IrBiO4, (001) film, about 7 Å thick (on the ordered crystal's own axes), with Sb for the outermost Bi | r2SCAN (remark: doubtful) | work function 5.94 eV
V3S4 in C2/m, (110) surface, 12.2 Å film | LDA (remark: not the ground state) | work function 5.06 eV
BaZn2AlGe (100) surface in I4mm, 6.7 Å film | HSE06 | work function 3.43 eV
Ba3Au, (11-20) film, about 14 Å thick, with Pd for the outermost Au | BEEF-vdW | work function 2.53 eV
TaSn2Se6, neutral Vac_Se (next to 1 Sn and 2 Ta) in a sheet, 27-atom cell | HSE06 | work function 4.97 eV
FeCo6Pd in P3m1, (11-20) surface, 3.8 Å film | HSE12 (remark: doubtful: the run may have ended in a false, metastable or unconverged electronic or spin state) | work function 4.25 eV
AlSn4 in Ccce, (001) surface, 9.9 Å film | r2SCAN | work function 4.28 eV
RhGe4 (10-10) surface in P3_121, 14.3 Å film | r2SCAN | work function 4.52 eV
Rh3Ni4 (101) surface in I4/mmm, 7.8 Å film | LDA | work function 4.64 eV
TiNb2Mo6 (001) surface in P-1, 15.1 Å film | PBEsol | work function 4.10 eV
Y2PtTe (10-10) surface in R-3m, 10.6 Å film | HISS | work function 3.40 eV
NiSn2 (010) surface in Pnma, 8.0 Å film | HSE06 | work function 4.44 eV